DFT results

According to PBEsol on HSE06 geometries, a Sc-on-Zr substitution (ScZr) in monoclinic zirconium dioxide (P2<sub>1</sub>/c) (charge +1, spin 1, about C1 symmetry, nucleus: Zr with 7 O at 2.06 to 2.25 Å, 2.19 Å from the atom with the most spin) (remark: a lower, rearranged state exists; the isotropic part is numerically unsure by about 3 MHz; the isotropic part lacks core polarization) has an isotropic hyperfine parameter a for zirconium-91 of 4.03 MHz.